HSE06 run on V_Ga near the interface of HfO2 with the (110) face of GaAs, 3.3 Å into GaAs from interface 2, lower (110) face of GaAs against HfO2, site bonded to 4 As (remark: one site in one model; a metastable level; the defect moves or rebonds away from this site; this method missed its lab check) finished: defect transition level (+1/0) above EV of GaAs = 0.84 eV, Ec − E(+1/0), GaAs = 0.41 eV, +1/0 trap level above the valence band edge of amorphous HfO2 = 3.98 eV, trap level (+1/0) below EC of a-HfO2 = 1.57 eV